When an O atom (bonded to 1 In, 1 Ga and 1 Zn; 3.14 Å from the defect) at interstitial H (charge -1; as H on metal; nearest metals Zn at 1.6 Å, Zn at 1.8 Å, Zn at 3.0 Å, Zn at 3.6 Å and Ga at 3.7 Å) in amorphous In-Ga-Zn oxide (In:Ga:Zn = 3:1:2) is calculated with LAK on r2SCAN geometries (remark: such values missed their lab check; a learned potential made the glass; usually not the lowest form at this charge; includes a lasting rearrangement of the glass), the C_Q(¹⁷O) is 4.88 MHz.
When a t-Hf<sub>0.5</sub>Zr<sub>0.5</sub>O<sub>2</sub> (112) slab in vacuum (P42/nmc, 8 cation layers) (3.6 x 3.6 x 5.2 Å reference cell for hkl, interleaved Hf and Zr planes, top and bottom surfaces each with 5 H<sub>2</sub>O adsorbed per 37 Å² cell) is calculated with r2SCAN on r2SCAN+rVV10 geometries (remark: not checked against measurements; it may have no barrier to the lower form; only metastable), the E<sub>rel</sub> w.r.t. monoclinic P21/c bulk and H<sub>2</sub>O(g) at 0 K is -121.6 meV per cation.
When Mo(CH2CHCH2)Cp(CO)2 adsorbed on Mo(110) precovered with 11.4 O per nm² (lateral cell area: 1.75 nm²) is calculated with rev-vdW-DF2 (remark: this method missed its lab check on clean surfaces; the layer rearranges into a higher form than its reference, and a lower one may exist; it may split as it lands; the layer has a lower arrangement that the search missed), the ΔE<sub>ads</sub> relative to the clean surface (positive = weaker adsorption) is 3.60 eV.
We ran PBEsol on r2SCAN+rVV10 geometries on a t-ZrO<sub>2</sub> (101) slab in vacuum (P42/nmc, 6 cation layers) (Miller indices referred to a 3.6 × 3.6 × 5.2 Å cell, clean surfaces, 2 Dy substituting for Zr and 1 O vacancy per 45 Å² cell, dopants in the central layers) (remark: not checked against measurements; the doped film is only metastable) and found that its energy of solution per Dy ion, bixbyite Dy<sub>2</sub>O<sub>3</sub> taken up, monoclinic ZrO<sub>2</sub> given off is -0.204 eV per Dy and its size of the change in the vacuum-level discontinuity caused by doping is 0.04 eV.
We ran r²SCAN on an O atom (bonded to 3 In and 1 Ga at 1.87 to 2.35 Å) in amorphous In-Ga-Zn-O (In:Ga:Zn = 3:1:1) (melt-quench model no. 7, without defects) (remark: such values missed their lab check; a learned potential made the glass) and found that its C_Q(¹⁷O) is 3.32 MHz and its asymmetry parameter η of the electric field gradient tensor is 0.64.
We ran r²SCAN on Sn on Zn's site in ZnTe (space group F-43m) (net spin 0 μB at charge +2 and 1 μB at charge +1) (remark: from an extrapolated curve; such barriers missed their lab check, and real ones can be far lower) and found that its classical electron capture barrier at charge +2 from the configuration coordinate diagram is 0.99 eV.
When the reaction Si-O + HCl → Si-Cl + H-O of one molecule with one Si-O bond in amorphous La2Si2O7 (at one 1.66 Å bond picked as typical, with the attacked Si bonded to 4 O, and the leaving O to 2 Si at an angle of 118° to the bond) is calculated with r2SCAN+rVV10 (remark: a learned potential made the glass; the molecule splits at another bond first), the calculated supercell band gap at Γ in the product state is 4.82 eV.
When the SiHCl<sub>2</sub>–H bond-breaking step SiH<sub>2</sub>Cl<sub>2</sub>* → SiHCl<sub>2</sub>* + H* on Ni-terminated δ-Ni<sub>2</sub>Si(100) (b < a < c) with 5.7 Cl nm⁻² preadsorbed (lateral cell area: 1.05 nm²) is calculated with harmonic transition-state theory on rev-vdW-DF2 (remark: this method missed its lab check on clean surfaces' barriers; the layer rearranges into a higher form than its reference, and a lower one may exist), the log10 of the forward rate coefficient in s⁻¹ at 200 °C is 9.9, the log10 of the forward rate coefficient in s⁻¹ at 300 °C is 10.5, the log10 of the forward rate coefficient in s⁻¹ at 400 °C is 10.9 and the 300 °C reverse rate constant per site at unit coverages, log10(k/s⁻¹) is 8.4.
We ran r2SCAN+rVV10 on a short-circuited RuAl(110)/Hf<sub>0.5</sub>Zr<sub>0.5</sub>O<sub>2</sub>(001)/RuAl(110) capacitor with a ferroelectric Pca2_1 film (8 cation planes thick, ordered alloy, CsCl-type RuAl strained to fit the film, abrupt single-domain model, polarization counted from cubic fluorite, with 1/2 O removed and 1/2 F added for each outermost cation at its top interface, polarized away from the top interface, at the interface that the polarization points toward) (remark: not checked against measurements; the film reconstructed here) and found that its height of the first electrode layer above the film's outermost cations is 2.43 Å, its intralayer buckling of the electrode's 1st layer is 0.49 Å, its Bader charge summed over the near half of the electrode, per interface area is 0.47 e/nm², its average Bader charge per O atom in the film's outermost O layer is -1.38 e and its maximum height of the film's O atoms above its outermost cation plane is 0.92 Å.
When a substitutional tin dopant adjacent to a substitutional gallium dopant in c-Si (most stable geometry for each charge state) is calculated with HSE (remark: the pair may not be bound), the relaxation volume in charge state -1 with the Fermi level at the valence band maximum is 14.5 Å^3, the Ω<sub>rel</sub> for q = -1 with E<sub>F</sub> at the conduction-band minimum is 17.4 Å^3, the change in formation energy per unit tensile biaxial strain in the (001) plane for charge state -1 with the Fermi level at the valence band maximum is -112 meV/%, the minimum ∂E<sub>form</sub>/∂ε over orientations, uniaxial tension along [110] with lateral relaxation, charge state -1, Fermi level at E<sub>v</sub> is -54 meV/% and the max. dE_f/dε over orientations (uniaxial stress ∥ [110], tensile ε > 0, q = -1, E<sub>F</sub> = E<sub>VBM</sub>) is -50 meV/%.
We ran ωB97M-V/C-PCM//B3LYP-D4 on the aqueous cleavage of the Si-N bond of Si(NH2)3-NH2 (a cluster model of silicon nitride) by acid hydrolysis with H3O⁺ (2 further explicit waters, etchant at 1 mol/L, associative path) (remark: this method missed its lab check; ωB97M-V's Si-N barriers are far below those from measured etch rates) and found that its maximum Gibbs energy rise from the reactants or any minimum to a later transition state at 25 °C is 30.4 kJ/mol and its base-10 logarithm of the per-bond Eyring rate in s⁻¹ at 25 °C and an etchant concentration of 1 mol L⁻¹ is 7.5.
When the aqueous conversion of [Sn(NH2OH)(H2O)4]²⁺ (roughly square pyramidal, singlet, ligand bound by 1 O on N, protonated at amine N) to [Sn(NH2OH)(H2O)3]²⁺ (seesaw, singlet, ligand bound by 1 O on N, protonated at amine N) (balanced by liquid water; ligand, in any protonation state: hydroxylamine) is calculated with ωB97M-V/SMD//B3LYP-D4 with no outer waters (remark: not checked against measurements), the standard Gibbs energy difference (products − reactants) at 25 °C is -0.7 kJ/mol.
We ran PBEsol on r2SCAN geometries on platinum diffusion by exchange with a vacancy in Ru<sub>2</sub>Al<sub>3</sub> (space group I4/mmm) (substituting for Ru, as a complex with a vacant Ru site) (remark: the same calculation in r2SCAN missed its lab check; an upper bound) and found that its activation energy for diffusion with a frozen-in vacancy concentration is 3.20 eV.
We ran r²SCAN on interstitial oxygen in NiSi<sub>2</sub> (space group Fm-3m) (energetically preferred site, O with 2 Si and 1 Ni neighbors) and found that its net Bader charge of oxygen is -1.62 e and its Bader atomic volume of oxygen is 10.8 Å^3.
We ran r2SCAN+rVV10 on XeF<sub>2</sub> adsorbed on amorphous HfO<sub>2</sub> with 6.7 F per nm² (coverage 0.84 per nm², reacted: split into Xe (unbound) and 2 × F (on Hf), 2 Xe-F bonds opened) (remark: not checked against measurements; one small patch, and a learned potential made the glass; the surface is metastable, as it has a lower form; other products may be lower) and found that its reactive adsorption energy relative to the gas-phase molecule (negative = exothermic) is -2.54 eV.
We ran HSE06 ΔSCF on r2SCAN+rVV10 geometries on a Cl atom (bonded to Zn of the surface; accepting 2 H bonds from O) of reacted SiMe3Cl (split into C3H10OSi (with OH from the slab, with no bond to the surface) and Cl (on Zn)) on hydroxylated wurtzite ZnO(10-10), with 3.0 terminal OH, 3.0 bridging OH and 3.0 H<sub>2</sub>O per nm² of surface (surface coverage 0.75 nm⁻²) (remark: not checked against measurements; other products may be lower) and found that its shift in chlorine 2p3/2 binding energy from that of chlorine bonded to silicon in trimethylchlorosilane (TMCS) vapor is -1.85 eV.
When the elementary step CH<sub>2</sub>CH* + O* → C<sub>2</sub>H<sub>2</sub>* + OH* on Ir(100) is calculated with optB88-vdW//rev-vdW-DF2 (remark: not checked against measurements), the reaction energy for separately adsorbed reactants and products is -0.80 eV.
We ran RPBE on r2SCAN geometries on an added V atom in a-Mo<sub>2</sub>C (largest-void insertion with ionic relaxation, mean of the per-site values) (remark: not checked against measurements; a learned potential made the glass) and found that its dissolution energy relative to bulk V is 0.08 eV.
When a surface Zr atom (bonded to 6 O, and to Cl of the adsorbate; 1.6 Å below the adsorbate-free surface's top heavy atom) beside the adsorbed product of the step O-H* + O-HfCl3* → (O)2HfCl2* + HCl (earlier: HfCl4 binds at O-H and loses Cl as HCl) on hydroxylated monoclinic ZrO2(-111), with 4.5 bridging OH per nm² (coverage 0.75 per nm²) is calculated with r2SCAN ΔSCF on r2SCAN+rVV10 geometries (remark: its lab check passed, but had no case like this; its calibration, in a metal, may not carry over; the product may have lower forms; less sure for a transition metal in a compound), the binding energy E<sub>b</sub> of the zirconium 3d5/2 level with respect to the vacuum level of the surface without adsorbates (calibrated to one measured line) is 185.83 eV.
We ran HSE on interstitial carbon close to the interface of Al<sub>2</sub>O<sub>3</sub> with the (0001) face of 4H-SiC (amorphous Al<sub>2</sub>O<sub>3</sub> on 4H-SiC(000-1) (C face), interface no. 2, 1.7 Å from the interface into the Al<sub>2</sub>O<sub>3</sub>, coordinated by 1 Al + 2 O at q = 0 and by 2 Al + 1 O at q = -4) (remark: one site in one model; includes a wider rearrangement of the stack; its rebonding leaves an atom further out short of a bond; involves a charge that breaks a bond of the interface's own; the defect moves or rebonds away from this site; not converged with the cell's size; this method missed its lab check) and found that its (0/-1) charge transition level above the VBM of 4H-SiC is 1.11 eV, its depth of the 0/-1 charge transition level below the conduction band edge of 4H-SiC is 2.02 eV, its (0/-1) charge transition level above the a-Al<sub>2</sub>O<sub>3</sub> VBM is 3.41 eV, its trap depth below the conduction band of amorphous Al<sub>2</sub>O<sub>3</sub>, 0/-1 transition is 2.03 eV, its (-1/-2) charge transition level above the VBM of 4H-SiC is 1.13 eV and its depth of the -1/-2 charge transition level below the conduction band edge of 4H-SiC is 2.01 eV.
We ran rev-vdW-DF2 on the band of the symmetric C-H stretch of CH3 bonded to N (one mode per cell) at the reacting site after the step SiMe3(NMe2) → SiMe3* + NMe2* on θ_O = 0.5 ML on W(110), threefold hollow sites, (2×1) (A<sub>cell</sub> = 1.1 nm²) (remark: such values missed their lab check in r2SCAN+rVV10; the product may have lower forms) and found that its harmonic frequency ω is 2905 cm^-1.
When Be on Al's site next to Zr on Al's site in wurtzite AlN (space group P63mc) (charge 0, atom: Zr with 5 N at 2.01 to 2.75 Å, part of the defect) is calculated with PBEsol ΔSCF on r2SCAN geometries (remark: such values missed their lab check, which had only other elements), the Zr 3d binding energy minus that of zirconium substituting for aluminum in charge state +1 is -0.60 eV.
We ran r2SCAN+rVV10 on the reaction W-O + HBr → W-Br + H-O of one molecule with one W-O bond in amorphous WO3 (at the bond with the lowest transition state found) (remark: barely checked against measurements; a learned potential made the glass; its cells are open ones, with large voids; probably about 0.2 eV too low, to judge by coupled cluster on molecules; the search is unsure in glasses with a metal; the molecule may have easier ways to react; the attacked bond doesn't fully break) and found that its activation barrier ΔE‡ referenced to the molecule's most stable precursor state at the bond is 0.24 eV.
When a 2H-filled V_O in a-InGaZnO<sub>4</sub> (cooled at 3 K/ps) is calculated with HSE (remark: a learned potential made the glass; not checked against measurements; in r2SCAN it would probably ionise first at some sites), the standard deviation across sites of the lowest single-step barrier for H<sub>2</sub> formation from two metal-bound H atoms in charge state 0 is 0.29 eV.